Simulation summary

ordered Cd0.5Hg0.5Se (space group P3m1, #156), (11-20)-oriented surface, 6.5-Å-thick slab; LDA; ionization potential: 5.87 eV